Simulation summary

neutral Cl atom interacting with a neutral Zr atom in vacuum, lowest state found, referenced to the free atoms by scalar-relativistic r2SCAN (remark: not checked against measurements; r2SCAN's free Zr atom has a configuration that isn't the lowest in CCSD(T)) => interatomic potential at 1.5 Å 12.21 eV, interatomic potential at 1.6 Å 6.219 eV, interatomic potential at 1.8 Å -0.606 eV, interatomic potential at 2 Å -3.599 eV
polar orthorhombic HfO$_2$ (space group 29) with a cation-site Si fraction of 6.25%, (001) film, ε$_{xx}$ = ε$_{yy}$ = +1%, single SQS cell (Hf$_{30}$Si$_2$O$_{64}$) by r2SCAN+rVV10 (remark: the polar phase is strongly distorted) => mass density ρ 9.971 g/cm³, effective polar phonon wavenumber 284 cm^-1
amorphous In-Ga-Zn oxide (In:Ga:Zn = 2:3:1), O atom (bonded to 1 In and 2 Ga; 3.20 Å from the defect) at an O vacancy holding one H (charge +1; as H on metal; the missing O was bonded to 2 In and 1 Ga; nearest metals Ga at 1.7 Å, In at 2.1 Å, In at 3.3 Å, In at 3.5 Å and Ga at 3.6 Å) by HSE06 on r2SCAN geometries (remark: such values missed their lab check; a learned potential made the glass) => ¹⁷O quadrupole coupling constant (C_Q) 6.56 MHz
Ru (Fm-3m), Os on Ru's site at the coherent twin boundary on (111) by r2SCAN (remark: this method missed its lab check) => Δγ per 1% of sites (dilute random solution estimate) -0.1 mJ/m²